Computed values

## AgCd2BS4 (Pmn21)
at 0 K, r²SCAN results
maximum clamped Pockels coefficient r^S: 2.91 pm/V
maximum clamped electro-optic figure of merit n³r: 45.0 pm/V
clamped n³r/ε in the optimal direction (ε parallel to the applied field): 4.68 pm/V

## PbGe3 (P-4m2)
r²SCAN+rVV10 results
magnetic moment: 0.00 μB per atom

## silver aluminium telluride (No. 122)
r²SCAN+rVV10 results
formation energy per atom: -0.40 eV/atom

## Cu₄Pt₃Zn (No. 71)
r²SCAN results
mass density: 14.26 g cm⁻³
energy above the convex hull of competing phases: 25 meV per atom
cohesive energy (E_coh): 4.51 eV/atom
DOS(EF): 0.32 per eV per atom